formula	symmetry	system	functional	remark	result
Rh2O3(II)-type alumina	-	germanium-for-aluminum substitution, site fraction 1/16	PBEsol	doubtful: the cell isn't fully relaxed	net spin moment of the cell 1 μB; largest spin moment on one atom 0.240 μB
Cd1 Cu2 Ge1 S2 Se2	#42	-	SCAN+rVV10	-	hole mass (harmonic mean over directions) 0.540 m_e; median energy of the optical transitions 3.853 eV
Ag2 O4 P1	#70	(001) slab, 11.8 Å thick	r2SCAN	-	surface energy 0.64 J/m²
Fe4 Ga1 Ti3	#123	neutral missing titanium atom (14-fold site), supercell size: 32 atoms	PBEsol	-	spin polarisation near the Fermi level -31.93 %; net spin moment of the cell 4.912 μB; largest spin moment on one atom 1.224 μB
Co1 W1	#194	aluminum-for-cobalt substitution, site fraction 1/18	HSE06	-	substitution energy -1.15 eV
Al1 B2 Ga1 P4	#6	neutral aluminum on the gallium site, supercell size: 64 atoms	PBEsol	doubtful: the cell isn't fully relaxed	calculated widest gap near the Fermi level 0.340 eV; calculated gap between filled and empty levels 0.340 eV
Br1 H1 Na2 O1	#11	-	HISS+SOC	-	calculated band gap 5.33 eV
Au1 Zr8	#139	-	PET-OMAD-S (machine-learned potential)	doubtful: it relaxed to a cell whose proportions differ from the given one's by over 8%	shear modulus (Hill average) 21.65 GPa; Young's modulus (Hill average) 60.35 GPa; elastic constant C11 117.2 GPa; elastic constant C12 85.96 GPa; elastic constant C13 86.20 GPa; elastic constant C33 102.0 GPa
As1 P1 Sb2 Sc4	#74	-	PET-OMat-S (machine-learned potential)	-	elastic Debye temperature 336.0 K
La2 Pd2 Sn1	-	film with its surfaces parallel to the (100) planes, ≈12-Å-thick layer with the outermost La substituted by Y, indices in the ordered crystal's lattice basis	HSE06	-	calculated band gap 0.00 eV
IrSi (iridium monosilicide)	#14	(010) slab, 11.4 Å thick	HSE06	-	calculated band gap 0.00 eV
Ag2 Au1 Cu3 In4 Sn2	#42	-	HSE06	-	formation energy -0.02 eV per atom
Co5 Nb1	#65	(100) slab, 7.1 Å thick	MACE-MPA-0 (machine-learned potential)	-	surface energy 2.43 J/m²
Cr1 Ga1 Se3	#11	2D sheet, 2 monolayers	rVV10	-	hole mass (harmonic mean over directions) 0.767 m_e; largest spin moment on one atom 2.930 μB
Cu3 Ti2	#139	-	HISS	-	calculated band gap 0.00 eV
Bi1 I1 Mn1 Se2	#12	lead-for-bismuth substitution, site fraction 1/6	HSE06	not the ground state	calculated widest gap near the Fermi level 1.761 eV; net spin moment of the cell 29 μB; largest spin moment on one atom 4.556 μB